Simulation summary

Sc2GaAl3N6 in Cm, #8; PET-OMAD-S (machine-learned potential); volume: 9.5 A^3/atom
IrRhNiAl3 in P4mm, #99; DFT-LDA; formation enthalpy: -0.89 eV/atom